Within G0W0@ωB97X-D3(BJ)//ωB97X-D3(BJ), gaseous ReO2F2 (name: difluorodioxorhenium) (remark: not checked against measurements) is found to have a binding energy of occupied level 7, counted from the highest, with levels of like energy grouped of 15.7 eV, a binding energy of occupied level 8, counted from the highest, with levels of like energy grouped of 16.1 eV, a binding energy of occupied level 9, counted from the highest, with levels of like energy grouped of 16.2 eV, a binding energy of occupied level 10, counted from the highest, with levels of like energy grouped of 16.7 eV, a binding energy of occupied level 11, counted from the highest, with levels of like energy grouped of 16.8 eV and a binding energy of occupied level 12, counted from the highest, with levels of like energy grouped of 17.3 eV.